{"compound": "MoHO2Br(ads) on Mo(110)", "method": "rev-vdW-DF2", "remark": "some starts fell apart, so it may be short-lived", "shortest bond from adsorbate Mo to surface Mo [angstrom]": 2.41, "nearest surface Mo distance from adsorbate Br [angstrom]": 2.78, "nearest surface Mo distance from adsorbate H [angstrom]": 1.92, "nearest surface Mo distance from adsorbate O [angstrom]": 2.05, "adsorbate Mo–Br bond length [angstrom]": 2.85, "adsorbate Mo–H bond length [angstrom]": 1.87}